Computed values

MnCoFe3Ni3 (I4mm) by HSE03 (remark: doubtful: it includes the strain energy of another functional's geometry) -> enthalpy of mixing ΔH_mix from the P4mm end members Mn2Fe3Ni3 and Co2Fe3Ni3 11.21 meV per atom
Mn3CoFe6Ni6 (I4mm) by HSE03 (remark: doubtful: it includes the strain energy of another functional's geometry) -> enthalpy of mixing ΔH_mix from the P4mm end members Mn2Fe3Ni3 and Co2Fe3Ni3 -4.970 meV per atom
MnCo3Fe6Ni6 (I4mm) by HSE03 (remark: doubtful: it includes the strain energy of another functional's geometry) -> enthalpy of mixing ΔH_mix from the P4mm end members Mn2Fe3Ni3 and Co2Fe3Ni3 27.91 meV per atom